Task: estimate the PBEsol result for Cl on Al's site in Al3V (I4/mmm) (the 2b Al site, D022 structure) (remark: not checked against measurements; it's magnetic in only some functionals).
Answer: formation energy relative to the most stable Cl site in the extreme Al-rich limit, where a native defect has zero formation energy 2.30 eV, formation energy relative to the most stable Cl site in the extreme V-rich limit, where a native defect has zero formation energy 0.00 eV and E_f − E_f,min for Cl sites at mid-range chemical potentials 0.80 eV

Task: estimate the CCSD(T)//ωB97X-D3(BJ) result for the gas-phase dissociation ZnMeF → ZnF + CH3 (remark: not checked against measurements).
Answer: bond dissociation energy D_0 3.34 eV